First-principles data

Calculations on the conversion of SiHF3 and H2O2 to H2O and SiF3(OH) in an aqueous medium (undissociated species, c = 1 mol/L, pure H2O as implicit solvent only) with LC-ωPBE-D3(BJ)/SMD//B3LYP-D4 (remark: checked against only a few measurements) yield a ΔG at 25 °C of -442.9 kJ mol⁻¹.

With r2SCAN-D4/SMD//B3LYP-D4, we obtain for the conversion of SiH(OH)(CH3)(SiH3) and H2O2 to Si(OH)2(CH3)(SiH3) and H2O in an aqueous medium (undissociated species, c = 1 mol/L, pure H2O as implicit solvent only) (remark: checked against only a few measurements) a ΔG at 25 °C of -438.2 kJ mol⁻¹.

Calculations on the conversion of HF and Si(NH2)(NHSiH3)3 to SiH3(NH2) and SiF(NH2)(NHSiH3)2 in an aqueous medium (undissociated species, c = 1 mol/L, pure H2O as implicit solvent only) with PBE0-D3(BJ)/SMD//B3LYP-D4 (remark: checked against only a few measurements; the continuum hydrates HF too weakly) yield a ΔG at 25 °C of -76.0 kJ mol⁻¹.

Calculations on the conversion of HF and Ge(OH)(GeH3)3 to H2O and GeF(GeH3)3 in an aqueous medium (undissociated species, c = 1 mol/L, pure H2O as implicit solvent only) with r2SCAN-D4/SMD//B3LYP-D4 (remark: checked against only a few measurements; the continuum hydrates HF too weakly) yield a ΔG at 25 °C of -33.3 kJ mol⁻¹.

Calculations on the conversion of CH3C(O)OOH and SiHF2(GeH3) to CH3COOH and SiHF2(OGeH3) in an aqueous medium (undissociated species, c = 1 mol/L, pure H2O as implicit solvent only) with r2SCAN-D4/SMD//B3LYP-D4 (remark: checked against only a few measurements) yield a ΔG at 25 °C of -465.4 kJ mol⁻¹.

With ωB97M-V/SMD//B3LYP-D4, we obtain for the conversion of H2O and SiF3(OH) to HF and SiF2(OH)2 in an aqueous medium (undissociated species, c = 1 mol/L, pure H2O as implicit solvent only) (remark: checked against only a few measurements; the continuum hydrates HF too weakly) a ΔG at 25 °C of 19.9 kJ mol⁻¹ and an electronic reaction energy of 29.2 kJ mol⁻¹.

Calculations on the reaction in water with H2O2 and Hf(OH)3(NHHf(OH)3) as reactants and Hf(OH)3(OOH) and Hf(OH)3(NH2) as products (undissociated species, c = 1 mol/L, pure H2O as implicit solvent only) with LC-ωPBE-D3(BJ)/SMD//B3LYP-D4 (remark: checked against only a few measurements) yield a ΔG at 25 °C of -56.1 kJ mol⁻¹.

With DLPNO-CCSD(T)/CBS//B3LYP-D4 plus ωB97M-V/SMD solvation, we obtain for the conversion of H2O and Ge(OH)3(OSiH3) to SiH3(OH) and Ge(OH)4 in an aqueous medium (undissociated species, c = 1 mol/L, pure H2O as implicit solvent only) (remark: checked against only a few measurements) a ΔG at 25 °C of 1.5 kJ mol⁻¹.

With ωB97M-V/C-PCM//B3LYP-D4, we obtain for the conversion of Si(NH2)2(NHSiH3)2 and H2O to NH3 and Si(OH)(NH2)(NHSiH3)2 in an aqueous medium (undissociated species, c = 1 mol/L, pure H2O as implicit solvent only) (remark: checked against only a few measurements) a ΔG at 25 °C of -56.0 kJ mol⁻¹.

With ωB97M-V/C-PCM//B3LYP-D4, we obtain for HF + Zn(OH)(OSn(OH)3)(H2O)2 → SnF(OH)3 + Zn(OH)2(H2O)2 in aqueous solution (undissociated species, c = 1 mol/L, pure H2O as implicit solvent only) (remark: checked against only a few measurements) a ΔG at 25 °C of -11.2 kJ mol⁻¹.

Calculations on the aqueous reaction HCl + Sn(OH)3(OGa(OH)2(H2O)) → Ga(OH)3(H2O) + SnCl(OH)3 (undissociated molecules at 1 mol/L in pure water, no explicit solvent) with ωB97M-V/C-PCM//B3LYP-D4 (remark: checked against only a few measurements) yield a ΔG at 25 °C of -47.3 kJ mol⁻¹.

Calculations on the conversion of H2O2 and SiF(OH)2(SiH3) to H2O and SiF(OH)2(OSiH3) in an aqueous medium (undissociated species, c = 1 mol/L, pure H2O as implicit solvent only) with ωB97M-V/SMD//B3LYP-D4 (remark: checked against only a few measurements) yield a ΔG at 25 °C of -544.1 kJ mol⁻¹ and an electronic reaction energy of -560.6 kJ mol⁻¹.